Simulation summary

Task: estimate the r²SCAN result for tetragonal Y5Hg4Tl intermetallic [P4/mmm].
Answer: theoretical density 9.36 g/cm3, decomposition energy (negative if stable) 3 meV atom⁻¹, E_coh 3.02 eV atom⁻¹ and DOS(E_F) 0.72 per eV per atom

Task: estimate the r²SCAN result for orthorhombic IrCu3 intermetallic [Pnma].
Answer: theoretical density 12.89 g/cm3, decomposition energy (negative if stable) 29 meV atom⁻¹, E_coh 4.66 eV atom⁻¹ and DOS(E_F) 0.41 per eV per atom

Task: estimate the r²SCAN result for orthorhombic magnesium zinc nitride (MgZn2N2) [Ibca].
Answer: theoretical density 5.19 g/cm3 and decomposition energy (negative if stable) 0 meV atom⁻¹

Task: estimate the r2SCAN+rVV10 result for monoclinic Cs2Sb3Te6 [C2/m].
Answer: theoretical density 5.23 g/cm3, decomposition energy (negative if stable) 48 meV atom⁻¹, E_coh 2.73 eV atom⁻¹ and DOS(E_F) 0.49 per eV per atom

Task: estimate the LDA result for trigonal bismuth telluride (Bi2Te) [P-3m1].
Answer: theoretical density 9.14 g/cm3, decomposition energy (negative if stable) -1 meV atom⁻¹ and DOS(E_F) 0.05 per eV per atom

Q: What does r2SCAN+rVV10 give for monoclinic Zn2Hg2TeSe3 [C2]?
A: The theoretical density is 6.95 g/cm3, the decomposition energy (negative if stable) is 47 meV atom⁻¹ and the E_coh is 2.40 eV atom⁻¹.

Q: What does r²SCAN give for cubic Mn2VGa intermetallic [Fm-3m]?
A: The theoretical density is 6.91 g/cm3, the decomposition energy (negative if stable) is -42 meV atom⁻¹, the E_coh is 3.80 eV atom⁻¹ and the DOS(E_F) is 0.49 per eV per atom.

Q: What does r²SCAN give for orthorhombic V3Zn intermetallic [Cmmm]?
A: The theoretical density is 6.76 g/cm3, the decomposition energy (negative if stable) is 8 meV atom⁻¹, the E_coh is 3.91 eV atom⁻¹ and the DOS(E_F) is 0.89 per eV per atom.

Task: estimate the r²SCAN result for Mg2GaPN4 [Pmn21].
Answer: theoretical density 3.88 g/cm3, decomposition energy (negative if stable) 34 meV atom⁻¹ and E_coh 4.57 eV atom⁻¹

Task: estimate the PBEsol result for tetragonal scandium gallium oxide (Sc4Ga2O) [I4/mmm].
Answer: theoretical density 4.42 g/cm3, decomposition energy (negative if stable) 59 meV atom⁻¹ and DOS(E_F) 0.43 per eV per atom

Task: estimate the r²SCAN result for rock-salt SrO [Fm-3m].
Answer: theoretical density 5.01 g/cm3, decomposition energy (negative if stable) -831 meV atom⁻¹ and E_coh 5.28 eV atom⁻¹
In the lab, SrO (Fm-3m) shows a density of 4.99 g/cm³ (cubic, single crystal, 300 K) and a cohesive energy of 240 kcal/mol, or 5.2 eV per atom.

Q: What does r2SCAN+rVV10 give for gamma-indium sesquiselenide?
A: The theoretical density is 5.36 g/cm3, the decomposition energy (negative if stable) is -20 meV atom⁻¹ and the E_coh is 3.35 eV atom⁻¹.
Experimentally, In2Se3 (phase not stated) has a density of 5.67 g/cm³ (300 K) and a cohesive energy of 3.05 eV per atom (heats of formation).

Task: estimate the PBEsol result for Ti3N2 [R-3c].
Answer: theoretical density 5.23 g/cm3, decomposition energy (negative if stable) 44 meV atom⁻¹ and DOS(E_F) 0.39 per eV per atom

Q: What does r2SCAN+rVV10 give for trigonal copper tin antimonide (CuSn2Sb3) [P3m1]?
A: The theoretical density is 6.70 g/cm3, the decomposition energy (negative if stable) is 104 meV atom⁻¹, the E_coh is 3.15 eV atom⁻¹ and the DOS(E_F) is 0.46 per eV per atom.

Q: What does r²SCAN give for hexagonal BaIn5 intermetallic [P6/mmm]?
A: The theoretical density is 6.65 g/cm3, the decomposition energy (negative if stable) is 79 meV atom⁻¹, the E_coh is 2.69 eV atom⁻¹ and the DOS(E_F) is 0.52 per eV per atom.

Q: What does r²SCAN give for rhombohedral scandium zirconium nitride (ScZrN2) [R-3m]?
A: The theoretical density is 5.82 g/cm3, the decomposition energy (negative if stable) is 11 meV atom⁻¹, the E_coh is 6.91 eV atom⁻¹ and the DOS(E_F) is 0.24 per eV per atom.

Q: What does r²SCAN give for orthorhombic titanium vanadium carbide (Ti2VC3) [Immm]?
A: The theoretical density is 5.22 g/cm3, the decomposition energy (negative if stable) is 22 meV atom⁻¹, the E_coh is 6.97 eV atom⁻¹ and the DOS(E_F) is 0.34 per eV per atom.

Task: estimate the r²SCAN result for monoclinic scandium titanium nitride (Sc4TiN5) [C2/m].
Answer: theoretical density 4.54 g/cm3, decomposition energy (negative if stable) 1 meV atom⁻¹, E_coh 6.61 eV atom⁻¹ and DOS(E_F) 0.16 per eV per atom

Q: What does r²SCAN give for orthorhombic strontium iridium oxide (Sr2IrO3) [Immm]?
A: The theoretical density is 7.60 g/cm3, the decomposition energy (negative if stable) is 97 meV atom⁻¹, the E_coh is 5.39 eV atom⁻¹ and the DOS(E_F) is 0.25 per eV per atom.

Q: What does r²SCAN give for tetragonal lanthanum yttrium oxide (La2Y2O) [P4/mmm]?
A: The theoretical density is 5.81 g/cm3, the decomposition energy (negative if stable) is 61 meV atom⁻¹, the E_coh is 5.02 eV atom⁻¹ and the DOS(E_F) is 0.74 per eV per atom.

Task: estimate the r²SCAN result for half-Heusler CuMgSb.
Answer: theoretical density 5.89 g/cm3, decomposition energy (negative if stable) -52 meV atom⁻¹, E_coh 3.05 eV atom⁻¹ and DOS(E_F) 0.11 per eV per atom

Q: What does r²SCAN give for orthorhombic niobium vanadium boride (NbVB3) [Cmcm]?
A: The theoretical density is 6.38 g/cm3, the decomposition energy (negative if stable) is 11 meV atom⁻¹, the E_coh is 6.76 eV atom⁻¹ and the DOS(E_F) is 0.36 per eV per atom.

Q: What does r²SCAN give for NaGeTe2 [P-1]?
A: The theoretical density is 4.36 g/cm3, the decomposition energy (negative if stable) is -16 meV atom⁻¹ and the E_coh is 2.90 eV atom⁻¹.

Q: What does r²SCAN give for monoclinic Sc3Se2S2 [C2/m]?
A: The theoretical density is 3.98 g/cm3, the decomposition energy (negative if stable) is 3 meV atom⁻¹, the E_coh is 5.38 eV atom⁻¹ and the DOS(E_F) is 0.29 per eV per atom.